First-principles data

InGaZnO4 quenched into the amorphous state at 270 K ps⁻¹, Ga atom (bonded to 4 O; 3.62 Å from the defect) at an O vacancy holding two H (charge 0; as two H on metals; the missing O was bonded to 2 In and 1 Ga; nearest metals Ga at 1.8 Å, In at 2.3 Å, Zn at 2.8 Å, In at 2.9 Å and Zn at 3.5 Å)
functional: LAK on r²SCAN geometries
remark: such values missed their lab check; a learned potential made the glass; includes a lasting rearrangement of the glass; the sign means little, as η is near 1
quadrupole coupling C_Q of ⁷¹Ga: 8.5 MHz